Computed values

Formula & Symmetry & Case & Functional & Remark & Result \\
\hline
gold cadmium lead sulfide (Au₂CdPbS₄) & Pmn2₁, orthorhombic & - & DFT-PBEsol & - & calculated direct band gap 0.436 eV \\
sodium lead fluoride (NaPb₂F₅) & I4/mmm, tetragonal & - & DFT-HSE06 & - & calculated direct band gap 5.229 eV \\
AuGaSSe & P3m1, trigonal & - & r²SCAN+D3(BJ) & without LO-TO splitting & ω_max(Γ) 304 cm-1 \\
tantalum molybdenum silicide (Ta₃MoSi₂) & Fmm2, orthorhombic & - & PET-MAD-S 1.6 (machine-learned potential) & - & wavenumber of the lowest-lying optical phonon at the Brillouin zone centre (negative if imaginary) 115.1 cm-1 \\
titanium tantalum molybdenum germanide (Ti₂TaMoGe₂) & Pmc2₁, orthorhombic & - & PET-OMat-S (machine-learned potential) & without LO-TO splitting & ω_max(Γ) 311 cm-1 \\
Ba₅MgTe₅S & Cm, monoclinic & - & DFT-r2SCAN & doubtful & average electron effective mass 0.43 m0 \\
indium aluminum nitride (InAl₅N₆) & P3m1, trigonal & -1% biaxial strain in the (0001) plane & DFT-r2SCAN & - & lattice constant a 3.137 Å; unit-cell edge length c 15.54 Å; crystal density 4.186 g/cm3; average nearest-neighbor distance 1.899 Å; shortest In–neighbor distance in the first coordination shell 2.055 Å; longest In–neighbour distance in the first coordination sphere 2.190 Å \\
TaNbC2 & C2/m & - & DFT-PBEsol & - & formation energy -0.45 eV per atom \\
C6H3Cl3 & C2/c & at 2 GPa & r²SCAN+D3(BJ) & - & cell volume per atom 12.7 Å³ per atom \\
zinc tin oxide (ZnSnO₃) & P4/mbm, tetragonal & - & rigid-ion Morse (force field) & - & K_0 154 GPa \\
Ru-In compound RuIn₃ & P4₂/mnm, tetragonal & -0.5% uniaxial strain along [100] & DFT-r2SCAN & - & cell volume per atom 22.5 Å³ per atom \\
BN & P6̄m2, hexagonal & +3% uniaxial strain along [1-100] & GFN1-xTB (tight binding) & doubtful & harmonic average of the effective mass of holes over crystal directions 1.879 m0 \\
K₂NaTiOF₅ & I4mm, tetragonal & - & DD-PBE0 & - & calculated band gap 9.05 eV \\
magnesium zinc tin oxide (Mg₂ZnSnO₄) & C2/m, monoclinic & - & MACE-MPA-0 (machine-learned potential) & - & wavenumber of the lowest-lying optical phonon at the Brillouin zone centre (negative if imaginary) -60.26 cm-1 \\
Al₃SbO₇ & R3m, rhombohedral & on the lattice of Al3PO7 & DFT-r2SCAN & - & average nearest-neighbor distance 1.779 Å; average distance from the Sb site to its 4 nearest neighbors 1.832 Å \\
InAlPAs & P3m1, trigonal & - & DFT-PBEsol & - & Θ_D (elastic) 322.6 K \\